Computed values

## CsCuUTe4 (space group P21/m)
r²SCAN+rVV10 results
formation energy from the elements: -0.79 eV per atom

## RuMn5V4 (space group P4/mmm)
r2SCAN meta-GGA results
Fermi-level density of states: 0.65 per eV per atom

## PdPt3S8 (space group R-3m)
r²SCAN+rVV10 results
m_h (∥ ab): 1.2 m_e
hole eff. mass (c direction): 2.3 m_e

## PuSe2Br2 (space group P-1)
r²SCAN+rVV10 results
⟨V_Bader⟩(Pu): 19.2 Å3
⟨V_Bader⟩(Se): 31.2 Å3
⟨V_Bader⟩(Br): 35.8 Å3

## MoZnMgO4 (space group Imma)
r²SCAN+U results
modulus of the zinc nuclear quadrupole coupling e²Qq/h: 5.00 MHz
maximum zinc nuclear quadrupole resonance (NQR) frequency: 1.40 MHz
V_zz at the Mo nucleus: 14.3 ×10²¹ V/m²
electric field gradient asymmetry η at the molybdenum nucleus: 0.53
modulus of the molybdenum nuclear quadrupole coupling e²Qq/h: 7.60 MHz
maximum molybdenum nuclear quadrupole resonance (NQR) frequency: 2.17 MHz

## C13H16BF2NO3 (space group P1)
r²SCAN with spin–orbit coupling results
energy separation of the spin-split valence bands: 0.00 meV
spin splitting Δ_CB: 0.00 meV

## PdNb6Ta5 (space group Immm)
r2SCAN meta-GGA results
Bader partial charge averaged over Ta sites: -0.07 e
Bader partial charge averaged over Nb sites: 0.27 e
Bader partial charge averaged over Pd sites: -1.29 e

## NbSr3LiO6 (space group R-3c)
r²SCAN shifted to the HSE06 gap results
long-wavelength index of refraction: 1.94
electronic part of the relative permittivity (ε_el): 3.76
real refractive index (589 nm): 1.98
Δn (long-wavelength limit): 0.004
Δn(589 nm): 0.006
Abbe number (ν_d): 32

## CaLaSb (space group I4/mmm)
r²SCAN+rVV10 results
remark: metallic, and in good metals electrons carry most of the heat
K/μ: 1.55
longitudinal wave speed c_L: 4.26 km/s
transverse sound velocity: 2.51 km/s
mean sound speed: 2.78 km/s
Debye temperature: 261 K
minimum lattice contribution to the thermal conductivity: 0.51 W/(m·K)

## Cs4CdNi3F12 (space group R-3m)
r²SCAN+U results
11 component of the elastic stiffness tensor in Voigt notation: 83.3 GPa
12 component of the elastic stiffness tensor in Voigt notation: 35.4 GPa
13 component of the elastic stiffness tensor in Voigt notation: 36.9 GPa
33 component of the elastic stiffness tensor in Voigt notation: 104 GPa
44 component of the elastic stiffness tensor in Voigt notation: 23.3 GPa
14 component of the elastic stiffness tensor in Voigt notation: -0.8 GPa

## RaTiP2O8 (space group C2/m)
r²SCAN shifted to the HSE06 gap results
photon energy at which the direct absorption coefficient reaches 1 μm⁻¹: 4.62 eV
calculated absorption threshold measured from the band-gap energy: 0.18 eV
photon energy at which the direct absorption coefficient reaches 10 μm⁻¹: 4.88 eV
direct absorption coefficient at 589 nm: 0.00 per μm
ideal PCE at 0.5 μm absorber thickness (direct transitions only): 0.0 %

## MgRb6F8 (space group Fm-3m)
r2SCAN meta-GGA results
calculated bandgap energy: 5.59 eV

## Fe3NbTa2 (space group P4/mmm)
r2SCAN meta-GGA results
number of 5d electrons per tantalum atom in filled states: 4.0
DOS-weighted average of E − E_F over occupied Ta 5d states: -2.81 eV
number of 4d electrons per niobium atom in filled states: 4.3
DOS-weighted average of E − E_F over occupied Nb 4d states: -2.58 eV
number of 3d electrons per iron atom in filled states: 6.8
DOS-weighted average of E − E_F over occupied Fe 3d states: -2.17 eV

## Nd2Si2O7 (space group P2_1/c)
r2SCAN meta-GGA results
remark: 4f levels left out
convex hull distance ΔE_hull: 0.0 meV/atom
crystal density: 5.55 g cm⁻³
experiment: density 5.04 g/cm³ (type G (pseudo-orthorhombic, P21/n), powder, X-ray density)

## CaSO3 (space group P21/c)
r2SCAN meta-GGA results
Bader partial charge averaged over Ca sites: 1.66 e
Bader partial charge averaged over S sites: 2.61 e
Bader partial charge averaged over O sites: -1.42 e

## TiSbTe4 (space group C2/m)
r²SCAN+rVV10 results
mean imaginary part of the interband dielectric function from 800 to 2500 nm: 19

## Mg4Ca3Sr2 (space group P-3m1)
r2SCAN meta-GGA results
colour parameter L*: 83
a* value: 0.00
CIELAB yellow-blue coordinate b*: 5
metric chroma C*_ab: 5

## NiAg3Sb3S8 (space group R-3m)
r2SCAN meta-GGA results
shear modulus μ: 29.0 GPa
Young's modulus E: 76.7 GPa
lateral contraction ratio ν: 0.32
crystal density: 5.37 g cm⁻³
modulus of hydrostatic compression: 70.8 GPa
universal elastic anisotropy index: 0.41

## SnPd2Te3 (space group P-3m1)
r²SCAN+rVV10 results
shear modulus μ: 24.3 GPa
Young's modulus E: 64.3 GPa
lateral contraction ratio ν: 0.33
crystal density: 8.15 g cm⁻³
modulus of hydrostatic compression: 60.6 GPa
universal elastic anisotropy index: 2.1

## Sc4Rb2O7 (space group P-31m)
r2SCAN meta-GGA results
m_h (∥ ab): 2.8 m_e
hole eff. mass (c direction): 4.6 m_e

## C24H26Cl14N4Si (space group C2/m)
r²SCAN+rVV10 results
effective mass of holes in the a direction: 4.8 m_e

## Li2GeWO6 (space group R3)
r2SCAN meta-GGA results
Bader partial charge averaged over Li sites: 0.92 e
Bader partial charge averaged over Ge sites: 2.52 e
Bader partial charge averaged over W sites: 3.12 e
Bader partial charge averaged over O sites: -1.24 e

## AlLi5S4 (space group Pmmn)
r2SCAN meta-GGA results
energy separation ΔE to the next valence band: 0.00 eV

## SnFe3Ge2 (space group P6/mmm), 119Sn Mössbauer spectrum
r2SCAN meta-GGA results
Sn isomer shift relative to CaSnO3 or SnO2: 1.96 mm/s
electric quadrupole splitting at the tin nucleus: -3.94 mm/s
V_zz at the Sn nucleus: 47.6 ×10²¹ V/m²
electric field gradient asymmetry η at the tin nucleus: 0.00

## Ca3LaTe4 (space group Cmmm)
r²SCAN+rVV10 results
DOS-weighted average of E − E_F over occupied Te 5p states: -3.85 eV

## Al7U4Si5 (space group I4/mmm)
r2SCAN meta-GGA results
unscreened Drude ħω_p: 2.24 eV
smallest principal value of unscreened ħω_p: 2.18 eV
energy of the lowest-lying plasmon: 16.68 eV
−ε_1/ε_2 at 633 nm: 0.16
solar absorptance α_s (opaque): 38 %
luminous transmittance T_lum for a 10 nm thin film: 22 %

## Sn2AlBa2 (space group Ibam)
r2SCAN meta-GGA results
remark: metallic, and in good metals electrons carry most of the heat
K/μ: 2.00
longitudinal wave speed c_L: 3.25 km/s
transverse sound velocity: 1.78 km/s
mean sound speed: 1.98 km/s
Debye temperature: 176 K
minimum lattice contribution to the thermal conductivity: 0.34 W/(m·K)

## NiIr4CuGa2 (space group P4/mmm)
r2SCAN meta-GGA results
magnetic moment: 0.27 μB per atom

## Ag2Zn5 (space group C2/m)
r2SCAN meta-GGA results
number of 4d electrons per silver atom in filled states: 9.8
DOS-weighted average of E − E_F over occupied Ag 4d states: -5.75 eV
number of 3d electrons per zinc atom in filled states: 10
DOS-weighted average of E − E_F over occupied Zn 3d states: -8.01 eV

## BaGa2Si2 (space group Pnma)
r2SCAN meta-GGA results
ρ × λ (worst axis): 171 ×10⁻¹⁶ Ω m²

## CrZn12 (space group I4/mmm)
r2SCAN meta-GGA results
spectral reflectance R(λ) at 450 nm: 73 %
spectral reflectance R(λ) at 550 nm: 70 %
spectral reflectance R(λ) at 633 nm: 67 %
spectral reflectance R(λ) at 650 nm: 67 %

## VS2Cl2 (space group C2/m)
r²SCAN+rVV10 shifted to the HSE06 gap results
long-wavelength index of refraction: 2.38
electronic part of the relative permittivity (ε_el): 5.69
real refractive index (589 nm): 2.53
Δn (long-wavelength limit): 0.130
Δn(589 nm): 0.167
photon energy at which the direct absorption coefficient reaches 1 μm⁻¹: 2.77 eV